MgCd₂S₃ (P3m1), neutral S vacancy (VS) (next to 4 Cd), 24 atoms/cell
functional: HSE06@PBE
calculated largest gap near EF: 1.887 eV
calculated HOMO-LUMO energy gap ΔEHL: 1.887 eV

RbIrPoO₆ (P312)
functional: LDA
remark: doubtful: the moment doesn't fit the electron count, so bands are partly filled on this k-mesh
calculated largest gap near EF: 0.412 eV
calculated HOMO-LUMO energy gap ΔEHL: 0.000 eV